With DFT-PBE, we obtain for GaAl₃P₃As (Pmm2, No. 25) a density of 3.075 g/cm3, an average distance from each atom to its closest neighbor of 2.399 Å, a unit-cell parameter a of 3.932 Å, a length of lattice vector b of 3.933 Å, a c-axis lattice parameter of 11.12 Å and a mean distance between the gallium site and the 4 closest atoms of 2.399 Å.

Calculations on WMoSe₂Te₂ (P3m1, No. 156) with r2SCAN+D3(BJ) yield a density of 8.378 g/cm3, an average distance from each atom to its closest neighbor of 2.599 Å, a unit-cell parameter a of 3.416 Å, a c-axis lattice parameter of 13.59 Å and a mean distance between the molybdenum site and the 6 closest atoms of 2.624 Å.

With DFT-PBEsol, we obtain for Cs₂HgBiCl₆ (P4/mmm, No. 123) a density of 4.439 g/cm3, an average distance from each atom to its closest neighbor of 2.885 Å, a unit-cell parameter a of 5.430 Å, a c-axis lattice parameter of 11.26 Å and a mean distance between the mercury site and the 6 closest atoms of 2.793 Å.

With DFT-PBEsol, we obtain for Fe₉NiSn₂ (Cmmm, No. 65) a density of 8.877 g/cm3, an average distance from each atom to its closest neighbor of 2.538 Å, a unit-cell parameter a of 5.268 Å, a length of lattice vector b of 15.83 Å, a c-axis lattice parameter of 3.583 Å and a mean distance between the nickel site and the 12 closest atoms of 2.538 Å.

Calculations on W₂TiN₃ (P6̄m2, No. 187) with DFT-r2SCAN yield a density of 12.58 g/cm3, an average distance from each atom to its closest neighbor of 2.157 Å, a unit-cell parameter a of 2.872 Å, a c-axis lattice parameter of 8.452 Å and a mean distance between the titanium site and the 6 closest atoms of 2.199 Å.

With DFT-PBE, we obtain for thallium hexachlorostannate (Fm3̄m, No. 225) (under biaxial strain of +0.8% in the (110) plane) a density of 4.485 g/cm3, an average distance from each atom to its closest neighbor of 2.725 Å, a smallest first-neighbour distance of thallium of 3.614 Å, a distance from Tl to its farthest first-shell neighbor of 3.680 Å and a strain along the (110) plane normal of -0.566 %.

Calculations on ordered ZnSe₀.₂₅Te₀.₇₅ (P4̄m2, No. 115) with DFT-PBEsol yield a density of 5.665 g/cm3, an average distance from each atom to its closest neighbor of 2.568 Å, a unit-cell parameter a of 4.226 Å, a c-axis lattice parameter of 11.87 Å and a mean distance between the zinc site and the 4 closest atoms of 2.583 Å.

With DFT-PBEsol, we obtain for K₂TaBiO₆ (P4/mmm, No. 123) a density of 6.868 g/cm3, an average distance from each atom to its closest neighbor of 2.179 Å, a unit-cell parameter a of 4.083 Å, a c-axis lattice parameter of 8.180 Å and a mean distance between the bismuth site and the 6 closest atoms of 2.072 Å.